{"formula": "(110)-oriented Ir₄Pt surface", "sg": "I4/m", "case": "slab thickness = 8.6 Å", "xc": "DFT-LDA", "electron work function [eV]": 5.52}
{"formula": "RuNiAl₂", "sg": "P4/mmm", "xc": "vdW-DF-cx", "density of states within about 0.2 eV of the Fermi energy [states/eV per atom]": 0.350, "Fermi-surface average of v_F [10⁵ m/s]": 5.293}
{"formula": "(010)-oriented TaWO₄ surface", "sg": "Cmmm", "case": "slab thickness = 10.7 Å", "xc": "DFT (PBE)", "density of states within about 0.2 eV of the Fermi energy [states/eV per atom]": 0.497}
{"formula": "(010)-oriented ordered W₀.₇₅Mo₀.₂₅ surface", "sg": "Cmmm", "case": "slab thickness = 9.0 Å", "xc": "DFT (PBE)", "calculated E_g [eV]": 0.00}
{"formula": "CaCdBr₄", "sg": "C2/m", "case": "freestanding sheet, number of layers: 1", "xc": "PBE+D3(BJ)", "electron affinity [eV]": 3.98}
{"formula": "SnCrTe₃", "case": "freestanding sheet", "xc": "DFT (PBE)", "maximum spin magnetic moment on a single atom [μ_B]": 2.990}
{"formula": "ScSb₃Se₂Te₄", "sg": "Pm", "case": "freestanding sheet, 2-layer", "xc": "rev-vdW-DF2", "remark": "doubtful", "electron affinity [eV]": 5.33}
{"formula": "(100)-oriented Co₂NiSi₆ surface", "sg": "I4/mmm", "case": "slab thickness = 3.8 Å", "xc": "DFT (PBE)", "surface energy γ [J m⁻²]": 1.51}
{"formula": "Ta2SSe3", "sg": "Pm", "xc": "PBE+D3(BJ)", "mean layer spacing [angstrom]": 6.205}
{"formula": "rhombohedral BiI₃", "case": "freestanding sheet, 2-layer", "xc": "PBE+D3(BJ)", "conduction-band effective mass [m_e]": 0.35}
{"formula": "Fe4Ni", "case": "(100) film, about 12 Å thick ({211} on the underlying cubic axes)", "xc": "DFT (PBEsol)", "net magnetic moment μ [Bohr magnetons per atom]": 2.19}
{"formula": "(100)-oriented SrCu₂Sb₂ surface", "sg": "P4/nmm", "case": "slab thickness = 6.9 Å", "xc": "r2SCAN meta-GGA", "remark": "doubtful: it includes the strain energy of another functional's geometry", "surface energy γ [J m⁻²]": 0.66}
{"formula": "NiCuAl2", "sg": "P4/mmm", "case": "(110) surface, 8.2 Å film", "xc": "DFT (PBEsol)", "density of states within about 0.2 eV of the Fermi energy [states/eV per atom]": 0.405}
{"formula": "Ta₃WO₈", "sg": "C2/m", "xc": "MACE-MPA-0 (machine-learned potential)", "remark": "doubtful: it relaxed to a cell whose proportions differ from the given one's by over 8%", "isotropic shear modulus μ (Hill approximation) [GPa]": 49.94, "Hill-averaged Young's modulus [GPa]": 138.5, "maximum phonon frequency at Γ (simulation cell) [cm-1]": 617.6, "Poisson's ratio from the Hill-averaged bulk and shear moduli": 0.387, "speed of sound (longitudinal, polycrystalline) [km/s]": 5.278, "S-wave velocity of the polycrystalline material [km/s]": 2.270}
{"formula": "(112̄0)-oriented hexagonal La₂O₂S surface", "case": "slab thickness = 8.0 Å", "xc": "DFT (PBEsol)", "calculated E_g [eV]": 2.51}
{"formula": "(010)-oriented MgZn₂SeTe₂ surface", "sg": "Imm2", "case": "slab thickness = 6.4 Å", "xc": "HSE06@PBE", "IP [eV]": 5.68}
{"formula": "(112̄0)-oriented MgCdSTe surface", "sg": "R3m", "case": "slab thickness = 8.6 Å", "xc": "DFT-LDA", "electron affinity [eV]": 3.94}
{"formula": "ordered Cd₀.₅Zn₀.₅Cl₂", "sg": "C2/m", "case": "freestanding sheet, number of layers: 1", "xc": "PBEsol+D3(BJ)", "E_f [eV per atom]": -1.16}
{"formula": "Ba₃P₄", "sg": "Cc", "xc": "r2SCANh", "calculated width of the largest electronic gap close to E_F [eV]": 1.185, "calculated energy gap between occupied and unoccupied states [eV]": 1.185}
{"formula": "TaMoS₂Se₂", "sg": "P6̄m2", "case": "neutral Ta vacancy (V_Ta), biaxial ε_∥ = -3%, (0001) plane in the ordered lattice's basis, cell size 24 atoms", "xc": "PBE+D3(BJ)", "average outward displacement of the defect's nearest neighbors [angstrom]": -0.039, "largest displacement of a host atom [angstrom]": 0.067}
{"formula": "Zr₂N", "sg": "P4₂/mnm", "case": "neutral O interstitial defect (Oᵢ), 24-atom supercell, N-rich conditions", "xc": "optB88-vdW", "remark": "doubtful: it includes the strain energy of another functional's geometry", "E_form [eV]": -5.20}
{"formula": "L11 CoPt", "sg": "R-3m", "case": "(11-20) surface, 9.3 Å film", "xc": "DFT-LDA", "density of states within about 0.2 eV of the Fermi energy [states/eV per atom]": 1.291, "spin polarization near the Fermi level [%]": -63.73, "maximum spin magnetic moment on a single atom [μ_B]": 1.988}
{"formula": "SrCl₂", "case": "thin (010)-oriented layer, thickness of about 13 Å, with substitution of the outermost Cl by F", "xc": "revPBE+D3(BJ)", "IP [eV]": 6.34}
{"formula": "FeScO₃", "sg": "R32", "case": "neutral O vacancy (V_O) (next to 2 Fe and 2 Sc), pure-element reservoirs, 40-atom supercell", "xc": "r2SCAN meta-GGA", "remark": "doubtful: it includes the strain energy of another functional's geometry", "E_form [eV]": 5.08}